First-principles data

* In7Ti in Fm-3m, No. 225: OFR2 ΔEf 0.04 eV per atom
* Sn6CoPd in R-3, No. 148: HSE06 ΔEf 0.03 eV per atom